{"formula": "CaLaGaO4", "sg": "Pnma", "xc": "HSE", "calculated energy gap [eV]": 5.15}
{"formula": "Bi₃Pd", "sg": "Im-3", "xc": "r²SCAN", "cell volume per atom [Å³ per atom]": 30.2}